| crystal | symmetry | functional | remark | energy of mixing from Mg5Se3Te2 and Mg5S3Te2 in the Imm2 structure [meV/atom] |
|---|---|---|---|---|
| Mg$_5$Se$_2$STe$_2$ | No. 8 | revTPSS | doubtful: it includes the strain energy of another functional's geometry | 1.513 |